First-principles data

[r2SCAN+rVV10] Ta6W5Mo (Immm): formation energy per atom = -0.12 eV/atom
[r²SCAN] Ba1 F1 Ge1 Sc1 (P4/nmm, #129), in the BaAlGeF lattice: density of states N(E) averaged over approximately EF ± 0.2 eV = 0.334 states/eV per atom